1. gaseous PdCl, name: palladium monochloride: ωB97X-D3(BJ) Pd-Cl distance 2.244 Å